At the ωB97X-D3(BJ) level, gaseous GeMe3(O2CH)⁺ (doublet, cation of: (formato)trimethylgermane) shows a maximum Hirshfeld spin population on a single CH3 ligand of 0.75 and a Hirshfeld spin population on the formato ligand of 0.03.
At the ωB97X-D3(BJ) level, gaseous InMe2(OAc)⁺ (doublet, cation of: (acetato)dimethylindium) shows a maximum Hirshfeld spin population on a single CH3 ligand of 0.75 and a Hirshfeld spin population on the acetato ligand of 0.02.